DFT results

With LDA (VWN), we obtain for 2H-CdI2 in P-3m1 (remark: doubtful: it includes the strain energy of another functional's geometry) a total energy with respect to the R-3m structure of 0.03 meV/atom. Calculations on AgAu in Pm-3m with SCAN (remark: doubtful: it includes the strain energy of another functional's geometry) yield a total energy with respect to the R-3m structure of 3.58 meV/atom. With rSCAN, we obtain for ordered Sn0.5Ge0.5 in F-43m (remark: doubtful: it includes the strain energy of another functional's geometry) a total energy with respect to the R-3m structure of -98.47 meV/atom. With AM05, we obtain for ordered Mg0.75Zn0.25O in P4/mmm (remark: doubtful: it includes the strain energy of another functional's geometry) a total energy with respect to the R-3m structure of -2.77 meV/atom. Calculations on fcc Li with r2SCAN (remark: doubtful: it includes the strain energy of another functional's geometry) yield a total energy with respect to the R-3m structure of 3.84 meV/atom. With PBE+D3(BJ), we obtain for CaGe2 in P-3m1 (remark: doubtful: it includes the strain energy of another functional's geometry) a total energy with respect to the R-3m structure of 10.19 meV/atom. With PET-MAD-S 1.6 (machine-learned potential), we obtain for GeSb2Te4 in I-4m2 (remark: doubtful: it includes the strain energy of another functional's geometry) a total energy with respect to the R-3m structure of -22.31 meV/atom. With PET-OMAD-S (machine-learned potential), we obtain for Sb in P63/mmc (remark: doubtful: it includes the strain energy of another functional's geometry) a total energy with respect to the R-3m structure of 217.5 meV/atom. With PBE+D2, we obtain for CdCl2 in P-4m2 (remark: doubtful: it includes the strain energy of another functional's geometry) a total energy with respect to the R-3m structure of 87.49 meV/atom. Calculations on PtTe in Fm-3m with PBE (remark: doubtful: it includes the strain energy of another functional's geometry) yield a total energy with respect to the R-3m structure of 159.3 meV/atom. Calculations on ordered Hf0.5Zr0.5O2 in I41/a with MACE-MPA-0 (machine-learned potential) yield a total energy with respect to the R-3m structure of -32.14 meV/atom. Calculations on Cd2SeTe in P3m1 with PBEsol yield a total energy with respect to the R-3m structure of -100.8 meV/atom. Calculations on beta-GaLiO2 with MACE-MPA-0 (machine-learned potential) yield a total energy with respect to the R-3m structure of -59.66 meV/atom. Calculations on zinc-blende Si0.5Sn0.5 with LDA (remark: doubtful: it includes the strain energy of another functional's geometry) yield a total energy with respect to the R-3m structure of -78.12 meV/atom. With PBEsol, we obtain for P2-NaCoO2 in P63/mmc a total energy with respect to the R-3m structure of 11.15 meV/atom. With r²SCAN+rVV10, we obtain for 4H-SiC (remark: doubtful: it includes the strain energy of another functional's geometry) a total energy with respect to the R-3m structure of -726.2 meV/atom. Calculations on h-MgO with MACE-MPA-0 (machine-learned potential) yield a total energy with respect to the R-3m structure of -16.12 meV/atom. With PET-OMAD-S (machine-learned potential), we obtain for zinc-blende Si0.5Ge0.5 a total energy with respect to the R-3m structure of 1.14 meV/atom. With EAM (force field), we obtain for 4H-Ag in P63/mmc a total energy with respect to the R-3m structure of -0.06 meV/atom. With SevenNet-0 (machine-learned potential), we obtain for CuNi3 in I4/mmm a total energy with respect to the R-3m structure of -6.65 meV/atom. Calculations on BaMgC2O6 in R-3m (started as R32) with MACE-MPA-0 (machine-learned potential) yield a total energy with respect to the R-3m structure of 0.00 meV/atom. Calculations on CoLiO2 in P63mc with PBE yield a total energy with respect to the R-3m structure of 17.68 meV/atom. With revPBE, we obtain for HfTaO4 in P21/c (remark: doubtful: it includes the strain energy of another functional's geometry) a total energy with respect to the R-3m structure of -150.3 meV/atom. With revPBE, we obtain for rock-salt GeC in Fm-3m (remark: doubtful: it includes the strain energy of another functional's geometry) a total energy with respect to the R-3m structure of 760.3 meV/atom.